First-principles data

| formula | symmetry | case | functional | remark | m_h* (harmonic average over directions) [m_e] |
|---|---|---|---|---|---|
| SnSi7Ge8 | Cm | -1.2% biaxial strain in the (100) plane | DFT (LDA) | doubtful: the gap is so narrow that the bands may be inverted | 0.131 |